DFT results

At the DFT-r2SCAN level, 2H-SiC (remark: doubtful: it includes the strain energy of another functional's geometry) shows an energy relative to the R3m structure of 3.96 meV/atom. At the SevenNet-l3i5+D3(BJ) (machine-learned potential) level, 2H-CdI2 shows an energy relative to the R3m structure of -0.61 meV/atom. At the DFT-PBE level, MgZnO2 in R-3m (remark: doubtful: it includes the strain energy of another functional's geometry) shows an energy relative to the R3m structure of 24.15 meV/atom. According to PW91, orthorhombic TiSrO3 in Amm2 (remark: doubtful: it includes the strain energy of another functional's geometry) has an energy relative to the R3m structure of 0.05 meV/atom. At the DFT-r2SCAN level, tetragonal ordered Cd0.5Zn0.5Se in P-4m2 (remark: doubtful: it includes the strain energy of another functional's geometry) shows an energy relative to the R3m structure of -12.97 meV/atom. According to DFT-PBEsol, zinc-blende SiGe in F-43m (remark: doubtful: it includes the strain energy of another functional's geometry) has an energy relative to the R3m structure of -0.17 meV/atom. According to DFT-r2SCAN, wurtzite ZnS in P63mc has an energy relative to the R3m structure of 2.00 meV/atom. At the DFT-r2SCAN level, tetragonal ordered Cd0.5Zn0.5S in P-4m2 (remark: doubtful: it includes the strain energy of another functional's geometry) shows an energy relative to the R3m structure of -14.84 meV/atom. At the DFT (LDA) level, tetragonal TiBaO3 in P4mm shows an energy relative to the R3m structure of 0.57 meV/atom. According to DFT-PBEsol, hexagonal BiAs in P63mc has an energy relative to the R3m structure of 158.9 meV/atom. According to DFT-PBEsol, Zn2SeTe in P3m1 (remark: doubtful: it includes the strain energy of another functional's geometry) has an energy relative to the R3m structure of 5.09 meV/atom. At the r2SCAN+rVV10 level, GeTe in F-43m shows an energy relative to the R3m structure of 356.4 meV/atom.